- Hf2ZrSnS8 (space group P1), at 1 GPa: r2SCAN+D3(BJ) longest distance from Zr to its first shell of neighbours 2.620 Å, change in volume -2.974 %
- zinc-blende CdSe (space group No. 216), +2.25% strain along the [111] axis, no transverse cell relaxation: DD-RSH-CAM calculated band gap 1.44 eV [expt.: unstrained CdSe (zincblende, F-43m): band gap = 1.67 eV]
- Rh5PtNi4 intermetallic (space group No. 156): DFT-r2SCAN net magnetic moment 0.68 μB per atom
- Rb3SbBr6 (space group No. 225), under an applied pressure of 1.5 GPa: DFT-PBEsol volume 38.6 Å³ per atom
- C7H8N4O (space group No. 4): HSE06+D3(BJ) (remark: doubtful: it relaxed to a cell whose proportions differ from the given one's by over 8%) calculated smallest direct gap 4.916 eV, hole mass (harmonic mean over directions) 3.766 m_e
- Bi2AsSe2 (space group C2/m), at 4 GPa: r2SCAN+D3(BJ) volume 25.4 Å³ per atom
- SnGeSi2O8 (space group No. 6), using the TiGeSi2O8 cell parameters: LAK calculated smallest direct gap 4.120 eV
- MnFeCo3Ni3 intermetallic (space group No. 66), +1% (001) biaxial strain: MEAM (force field) energy relative to the unstrained cell 1.676 meV/atom, mean in-plane stress, positive in tension 2.360 GPa